Calculations on Ca7Cd4Sb4Te5(0001) surface [P-3m1, No. 164] with r2SCAN+rVV10 yield a specific surface energy of 0.6 J/m².
Calculations on Ru2PtGa3(010) surface [Cmmm, No. 65] with DFT (r2SCAN) yield a specific surface energy of 1.8 J/m².
With DFT (r2SCAN), we obtain for Y2IrGe [P21/m, No. 11] a surface energy γ of the lowest-energy face in its most stable termination of 0.95 J/m², a work function ϕ of the energetically favoured termination of the easiest-to-form crystal face of 3.09 eV and a plan-view Ir share of the lowest-surface-energy plane of 13 %.
Calculations on LaCu3O4 [Pm-3n, No. 223] with DFT (PBEsol) yield a formation energy per atom of -1.4 eV atom⁻¹.